Na9Ti3AlAs8 in C2 was studied in DFT-PBEsol, where its mass density equals 3.17 g cm⁻³ and its energy above the lowest-energy combination of other phases equals 84 meV/atom.